First-principles data

## diamond-cubic Ge (space group Fd-3m), Sb on Ge's site next to a vacancy of Ge, at the measured lattice, charge -2, spin 1/2, about Cs symmetry, nucleus: Ge with 4 Ge at 2.45 to 2.46 Å, 4.3 Å from the atom with the most spin, mean of 2 alike
HSE06 results
remark: probably depends on the cell's size; the isotropic part lacks core polarization
smallest-magnitude principal value of the ⁷³Ge hyperfine tensor: -2.86 MHz
⁷³Ge principal hyperfine coupling constant of intermediate magnitude: -2.92 MHz
⁷³Ge principal hyperfine coupling constant (largest in magnitude): -6.11 MHz